Task: estimate the revPBE+D3 result for an ultrathin sheet of SnSSe (parallel-stacked bilayer, Se on top of Se) (remark: doubtful).
Answer: IP 6.59 eV

Task: estimate the PBE+D3(BJ) result for an ultrathin sheet of MoSeTe (2L, θ = 180°, Te atop Se) (remark: doubtful).
Answer: IP 5.47 eV

Q: What does r2SCAN give for a sheet of WTe2 (two layers, turned 180°, Te over W)?
A: The IP is 4.76 eV.

Task: estimate the LDA result for an ultrathin sheet of Sb₂Se₂Te (bilayer, parallel stacking, Se over Te) (remark: doubtful).
Answer: IP 4.57 eV

Q: What does PBE+D3 give for an ultrathin sheet of InSe (indium monoselenide)?
A: The IP is 6.00 eV.

Task: estimate the HSE06@PBE result for an ultrathin sheet of Ga₂SeS (remark: doubtful).
Answer: IP 6.42 eV

Q: What does PBE+D3(BJ) give for an ultrathin sheet of SnS₂ (tin(IV) sulfide) (two stacked monolayers, same orientation, sulfur above deeper-lying sulfur)?
A: The IP is 6.73 eV.

Task: estimate the PBE+D3(BJ) result for a sheet of WSeTe (two layers, parallel, Te over a hollow) (remark: doubtful).
Answer: IP 5.27 eV

Task: estimate the PBE+D3(BJ) result for an ultrathin sheet of WSTe (2L, θ = 180°, S atop W) (remark: doubtful).
Answer: IP 3.14 eV

Q: What does PBE+D3(BJ) give for an ultrathin sheet of InGaSeTe (2L, θ = 180°, Se atop Te) (remark: doubtful)?
A: The IP is 4.62 eV.

Task: estimate the rev-vdW-DF2 result for an ultrathin sheet of PbBr₂ (lead(II) bromide).
Answer: IP 7.18 eV

Q: What does rVV10 give for a sheet of InGaS2 (two layers, turned 180°, S over In) (remark: doubtful)?
A: The IP is 6.46 eV.

Task: estimate the HSE06@PBE result for an ultrathin sheet of MoTe₂ (molybdenum ditelluride).
Answer: IP 4.97 eV

Task: estimate the PBE+D3(BJ) result for a sheet of WS2 (two layers, turned 180°, S over W).
Answer: IP 5.27 eV

Q: What does HSE06@PBE give for an ultrathin sheet of SnSb₂Te₄ (2L, θ = 180°, Te atop Sb) (remark: doubtful)?
A: The IP is 4.74 eV.

Task: estimate the LDA result for an ultrathin sheet of InS (indium monosulfide) (bilayer, 180° twist, S on top of S).
Answer: IP 6.33 eV

Q: What does PBE+D3 give for an ultrathin sheet of Bi₂Se₃ (bismuth(III) selenide)?
A: The IP is 5.96 eV.

Task: estimate the PBE+D3(BJ) result for an ultrathin sheet of BiSbSe₃ (remark: doubtful).
Answer: IP 5.67 eV

Q: What does HSE03 give for a sheet of CdCl2 (two layers, turned 180°, Cl over a deeper Cl)?
A: The IP is 8.78 eV.

Q: What does r2SCAN+rVV10 give for an ultrathin sheet of PtSe₂ (platinum diselenide) (bilayer, parallel stacking, Se over Pt)?
A: The IP is 5.56 eV.

Task: estimate the HSE06@PBE result for an ultrathin sheet of GaS (gallium(II) sulfide).
Answer: IP 6.81 eV

Task: estimate the PBE+D3(BJ) result for an ultrathin sheet of Cd₂AsI (bilayer, parallel stacking, I over As) (remark: doubtful).
Answer: IP 4.06 eV

Q: What does PBE+D3(BJ) give for an ultrathin sheet of GaTe (gallium(II) telluride) (bilayer, parallel stacking, Te above a hollow site) (remark: doubtful)?
A: The IP is 4.83 eV.

Q: What does HSE03 give for an ultrathin sheet of SnZnSe₂ (bilayer, parallel stacking, Se above a hollow site) (remark: doubtful)?
A: The IP is 6.60 eV.

Task: estimate the rev-vdW-DF2 result for an ultrathin sheet of GeSb₂Se₄ (remark: doubtful).
Answer: IP 5.05 eV

Q: What does HSE06@PBE give for an ultrathin sheet of InGaTe₂ (remark: doubtful)?
A: The IP is 5.65 eV.

Task: estimate the rev-vdW-DF2 result for an ultrathin sheet of GeSb₂Te₄ (GST124) (bilayer, 180° twist, Te on top of Te) (remark: doubtful).
Answer: IP 4.41 eV

Task: estimate the LDA result for a sheet of Sb2SeTe2 (two layers, parallel, Se over a deeper Te) (remark: doubtful).
Answer: IP 4.53 eV

Task: estimate the rVV10 result for a sheet of GaSe (two layers, turned 180°, Se over Se).
Answer: IP 5.72 eV

Q: What does HSE06 give for a sheet of GeBi2Te4 (remark: doubtful)?
A: The IP is 4.78 eV.

Q: What does vdW-DF give for an ultrathin sheet of MoSe₂ (molybdenum diselenide)?
A: The IP is 5.58 eV.

Task: estimate the LDA result for a sheet of PtSSe (two layers, turned 180°, Se over Se) (remark: doubtful).
Answer: IP 6.04 eV